the reaction Rh(EtCp)(cod)* + O* → Rh(cyclo[C(CHCH3)CHCHCHCH])(cod)* + OH* on Rh(211) precovered with 7.9 O per nm² (1.78 nm² cell, cod: 1,5-cyclooctadiene) was studied in RPBE//rev-vdW-DF2 (remark: the layer rearranges into a higher form than its reference, and a lower one may exist; it binds differently on the clean surface; the clean surface's cell may differ in width), where its energy of the transition state less that on the clean surface, both relative to the gas equals 1.72 eV. HI* → H* + I* on (CH₃)₃CN-precovered Mo(110) (2.9 (CH₃)₃CN/nm²) (supercell area of 1.75 nm²) was studied in optB88-vdW//rev-vdW-DF2 (remark: the same calculation in rev-vdW-DF2 missed its lab check on clean surfaces' barriers; the clean surface was searched harder than the layer; the saddle is mainly another motion than the bond's breaking; the clean surface's cell may differ in width; the clean surface's value is doubtful), where its energy of the transition state less that on the clean surface, both relative to the gas equals 0.33 eV. the reaction Ir(EtCp)(chd)* → Ir(cyclo[CH2CHCHCHCHCH])(EtCp)* + H* on Ir(111) precovered with 1.2 (EtCp) per nm² (1.61 nm² cell, chd: 1,3-cyclohexadiene) was studied in RPBE//rev-vdW-DF2, where its energy of the transition state less that on the clean surface, both relative to the gas equals 0.63 eV. Within RPBE//rev-vdW-DF2, HI* → H* + I* on PF₃-precovered Ru(0001) (2.9 PF₃/nm²) (supercell area of 1.02 nm²) (remark: the clean surface's value is doubtful; the saddle is mainly another motion than the bond's breaking) is found to have an energy of the transition state less that on the clean surface, both relative to the gas of 0.04 eV.